At the r2SCAN+rVV10 level, tricarbonyl(2,3-dimethylbutadiene)ruthenium adsorbed on a full inhibitor layer of acetylacetone (enol) (bound by Hacac + NH2* → C5H7O2* + NH3; 3.4 per nm²) on amorphous Si3N4 with surface densities of 4.3 NH2 and 4.3 NH per nm² (1.16 nm² supercell) (remark: not checked against measurements; one patch of a glass that a learned potential made; the slab has a lower form) shows an adsorption energy of the intact molecule, negative when bound of -0.59 eV.
According to r2SCAN meta-GGA, monoclinic (P21/c) Hf0.5Zr0.5O2 with Zn on 3.12% of the cation sites and compensating vacancies on 1.56% of the O sites (stress-free, one quasi-random Zr16Hf15ZnO63 cell) has an average clamped static dielectric constant of 18.7, a lowest principal low-frequency permittivity at constant strain, electronic plus ionic of 15.7, an intermediate principal low-frequency dielectric constant at constant strain, ionic plus electronic of 19.6 and a maximum principal value of the clamped static dielectric tensor (constant strain) of 20.9.
At the HSE06 ΔSCF on r2SCAN geometries level, a Ga atom (with a share of the trapped electrons; neighbours O at 1.90, 1.91 and 1.93 Å; nearest metal Zn at 2.38 Å; 2.76 Å from the defect) at interstitial H (charge -1; as a hydroxyl; nearest metals Zn at 2.5 Å, Ga at 2.7 Å, Ga at 2.8 Å, Zn at 2.8 Å and In at 2.9 Å) in a-InGaZnO4 cooled at a rate of 3 × 10¹² K/s (remark: not checked against measurements; a learned potential made the glass; metals trap two of the electrons, and in HSE06 such forms are almost never as stable as charge +1; without the cell's charged background, about 0.2 eV higher per unit of positive charge) shows a Ga 2p BE shift vs. mean Ga BE of the defect-free film of -0.77 eV.
According to HSE06 hybrid DFT, interstitial Ru in alpha-quartz GeO2 in P3121 (remark: a lower state may be missing; less sure for a partly filled d or f shell; the host's gap may be too narrow; this method missed its lab check) has a (+3/+2) charge transition level above the VBM of 2.15 eV and a (+3/+2) charge transition level below the CBM of 3.70 eV.
According to LDA on rescaled PBEsol geometries, the [1-11]-oriented step edge on the (110) face of W (wolfram) in Im-3m (non-reconstructed (3 2 -1) vicinal slab, 1 ML step height, 6.4 Å terrace width) (remark: the same calculation in r2SCAN+rVV10 missed its lab check) has a step energy per repeat unit along the edge of 561 meV and a step line energy of 206.1 meV/Å.
According to transition-state theory on rev-vdW-DF2//r2SCAN+rVV10, the reaction C5H13O2Si* + H2 → C5H14O2Si + H* at a full inhibitor layer of trimethoxy(propyl)silane (bound by Si(nPr)(OMe)3 + H* → SiC5H13O2* + CH4O; 2.8 per nm²) on amorphous SiO2 with 4.1 OH per nm² (1.45 nm² cell, gas at 10 Pa) (remark: r2SCAN+rVV10 missed its lab check on layers' densities and losses; one patch of a glass that a learned potential made; the loss may only thin the layer; the slab has a lower form) has a log10 of net reaction events per site per second at 150 °C, disregarding competing reactions of -28.4, a log10 of net reaction events per site per second at 250 °C, disregarding competing reactions of -22.6, a log10 of net reaction events per site per second at 350 °C, disregarding competing reactions of -18.6 and a log10 of net reaction events per site per second at 450 °C, disregarding competing reactions of -15.8.
At the r2SCAN+rVV10//rev-vdW-DF2 level, Cu(111) with adsorbed P(CH3)3 (remark: the same calculation in rev-vdW-DF2 missed its lab check) shows an energy of adsorption (negative = exothermic) of -1.77 eV and an energy of formation from CH4(g), PH3(g) and H2(g) of -0.27 eV.
According to PBE0-D3(BJ), the gas-phase reaction Ru(CO)4 → Ru(CO)3 + CO (remark: not checked against measurements) has an enthalpy of reaction at 298 K of 178.1 kJ/mol and an entropy change of the reaction at 298 K and 1 bar of 154 J/(mol K).
According to HSE06 hybrid DFT, free-standing single layer of 1T-ZrS2 with one adsorbed nickel atom (remark: such values missed their lab check) has a (+2/+1) charge transition level above the VBM of 0.29 eV, a (+2/+1) charge transition level below the CBM of 1.77 eV, a vacuum-referenced (+2/+1) charge transition level of -6.82 eV, a (+1/0) charge transition level above the VBM of 1.32 eV, a (+1/0) charge transition level below the CBM of 0.73 eV and a vacuum-referenced (+1/0) charge transition level of -5.79 eV.
At the r2SCAN ΔSCF on HSE06 geometries level, a Zn atom (bonded to 4 O at 1.91 to 2.10 Å; 2.7 Å from the defect's centre; 0.4 Å into the amorphous InGaZnO4 from the interface) at an O vacancy with added 2 H (charge +4; 0.8 Å into the amorphous SiO2 from the interface) in a stack of SiO2 on InGaZnO4 (both amorphous) (remark: atoms' shifts narrowly missed their lab check; one small model of the interface; includes a wider rearrangement of the stack; the passivant doesn't stay bonded at the defect) shows a Zn 2p CLS vs. the same atom with the defect absent of 1.21 eV.
At the DD-PBE0 on HSE06 geometries level, an oxygen divacancy (VO–VO) in monoclinic zirconium(IV) oxide in P2_1/c (charge -1, spin 1/2, on the O site with 4 Zr at a mean 2.21 Å and the O site with 4 Zr at a mean 2.21 Å, about Ci symmetry, nucleus: Zr with 7 O at 2.03 to 2.29 Å, 3.93 Å from the atom with the most spin, mean of 2 alike) (remark: hardly checked against measurements for such a metal; the orbital term is left out, and may be large; the isotropic part lacks core polarization) shows a ⁹¹Zr anisotropic hyperfine coupling constant b (A∥ = a + 2b) of -0.18 MHz.
At the RPBE//rev-vdW-DF2 level, rock-salt ScP in Fm-3m (remark: not checked against measurements) shows a ΔGf(200 °C) in the harmonic approximation, relative to solid Sc and black P of -1.475 eV atom⁻¹, a ΔGf(300 °C) in the harmonic approximation, relative to solid Sc and black P of -1.470 eV atom⁻¹ and a ΔGf(400 °C) in the harmonic approximation, relative to solid Sc and black P of -1.465 eV atom⁻¹.
At the r2SCAN meta-GGA level, an ordered alloy with Mg on 1 of 16 Si sites in Si in Fd-3m (neutral Si15Mg cell of symmetry F-43m, in tension along [111], other stresses relaxed) (remark: not checked against measurements; earlier instabilities weren't tested) shows an ideal strength in tension (first peak of the true stress vs. strain curve) of 15.7 GPa, a critical engineering strain εc at peak tensile stress of 17.5 % and a change in ideal tensile strength relative to the pure host of -26.4 %.
At the RPBE level, a lone Cu ad-atom directly on NiAl(110), with no layer in between (remark: the same calculation in r2SCAN+rVV10 missed its lab check on metal adatoms) shows an adsorption energy relative to the free atom (negative = bound) of -2.587 eV.
According to a collision-limit estimate on ωB97M(2)//PBE0-D3(BJ), the gas-phase reaction Sn(dmp)2 → Sn(dmp) + dmp (dmp: 3-dimethylaminopropyl) (remark: not checked against measurements) has a log10 of the upper limit to the high-pressure-limit rate constant (s⁻¹) at 200 °C of -8.4, a log10 of the upper limit to the high-pressure-limit rate constant (s⁻¹) at 300 °C of -3.2 and a log10 of the upper limit to the high-pressure-limit rate constant (s⁻¹) at 400 °C of 0.5.
At the optB88-vdW//rev-vdW-DF2 level, loss of a C atom from COH* to the Si-terminated CoSi2(111) surface, leaving OH* + C* (remark: not checked against measurements; the surface itself rearranges) shows a reaction energy relative to isolated adsorbed species, without coadsorbate interactions of -0.18 eV.
According to HSE06 (partly with r2SCAN force constants) + T-matrix and Boltzmann transport, interstitial Ni in wurtzite AlN in P63mc (neutral, 1e20 defects/cm³, averaged over directions) (remark: the same calculation in r2SCAN missed its lab check) has a phonon thermal conductivity degradation (T = 300 K) of 55 % and a Δ(1/κ) at room temperature of 3.6 m K/kW.
According to r2SCAN+rVV10, an O atom (bonded to H and C, and to Hf of the surface) of intact adsorbed hexafluoroacetylacetone (enol) on bare monoclinic HfO2(-111) (coverage 0.76 per nm²) (remark: at best metastable, as a reacted form is lower) has an O-H bond distance of 0.97 angstrom, an O-C bond distance of 1.47 angstrom, a d(O–Hf_surf) of 2.41 angstrom and a perpendicular height above the outermost heavy atom of the adsorbate-free substrate of 1.4 angstrom.
At the r2SCAN meta-GGA level, C on the Pb site (CPb) in tetragonal lead(II) titanate shows a Bader charge on C for defect charge state q = +2 of 2.33 e, a Bader charge on C for defect charge state q = 0 of 1.15 e and a Bader charge on C for defect charge state q = -2 of 0.27 e.
According to rev-vdW-DF2//r2SCAN+rVV10, SiH2I2 adsorbed on the fluorinated wurtzite ZnO(10-10) surface with a surface F density of 11.9 nm⁻² (intact molecule, surface coverage 0.75 nm^-2) (remark: not checked against measurements; the surface is metastable, as it has a lower form; at best metastable, as a reacted form is lower in r2SCAN+rVV10) has an adsorption energy, defined as E(adsorbate/surface) − E(surface) − E(free adsorbate) of -0.51 eV.
At the HSE06 hybrid DFT level, an Ga3≡N• dangling bond near the Si3N4/polar GaN interfaces (1.0 Å into the GaN from interface 2, the N face, (000-1), of GaN against Si3N4, total charge +1, reaction: N-H + H on an anion → bare N + H2) (remark: one path at one site in one model; the bonds that change differ from those named; the H2 is bound to the site; a doubtful saddle; no saddle lies above both ends; more than one step, with one saddle converged; the path dips below its start; a lower spin state wasn't relaxed; not checked against measurements) shows an Ea (forward) of 4.67 eV.
According to r2SCAN meta-GGA, an In atom (bonded to 6 O; 3.04 Å from the defect) at interstitial H (charge +1; as a hydroxyl; nearest metals Zn at 2.3 Å, In at 2.4 Å, Ga at 2.5 Å, Zn at 2.7 Å and In at 3.0 Å) in amorphous In-Ga-Zn-O (In:Ga:Zn = 4:2:3) (remark: not checked against measurements; a learned potential made the glass; includes a lasting rearrangement of the glass; without the cell's charged background, about 0.2 eV higher per unit of positive charge; with the core hole its sign may differ) has an In 1s XPS binding energy shift (initial-state approximation) referenced to the mean of all In sites in the defect-free film of -0.12 eV and an initial-state In 1s core-level shift (CLS) from the same atom's binding energy in the pristine structure of -0.06 eV.
At the harmonic transition-state theory on r2SCAN+rVV10//rev-vdW-DF2 level, dissociation of adsorbed SiBr2 into SiBr* and Br* on Si-terminated NbSi2(10-12) (remark: the same calculation in rev-vdW-DF2 missed its lab check on barriers) shows a 200 °C forward rate constant, log10(k/s⁻¹) of 11.4, a 300 °C forward rate constant, log10(k/s⁻¹) of 11.6, a 400 °C forward rate constant, log10(k/s⁻¹) of 11.7, a 300 °C reverse rate constant per site at unit coverages, log10(k/s⁻¹) of 2.2 and a base-10 logarithm of the reactive sticking coefficient at 300 °C of 0.0.
At the a collision-limit estimate on ωB97M-V//PBE0-D3(BJ) level, the gas-phase reaction HfF(OH)3 → Hf(OH)3 + F (remark: not checked against measurements) shows a log10 of the upper limit to the high-pressure-limit rate constant (s⁻¹) at 200 °C of -56.8, a log10 of the upper limit to the high-pressure-limit rate constant (s⁻¹) at 300 °C of -44.1 and a log10 of the upper limit to the high-pressure-limit rate constant (s⁻¹) at 400 °C of -35.1.